Calculated properties

formula & space group & theory & K0 [GPa] \\
\hline
Cr3Sb(PO4)4 & Pm, monoclinic & r2SCAN+U & 65 \\